First-principles data

[r2SCAN] ScNi5P in #123: Im ε_inter at ħω = 0.5 eV = 18, Im ε_inter at ħω = 0.75 eV = 23, Im ε_inter at ħω = 1 eV = 36, Im ε_inter at ħω = 1.25 eV = 43, Im ε_inter at ħω = 1.5 eV = 42, Im ε_inter at ħω = 2 eV = 30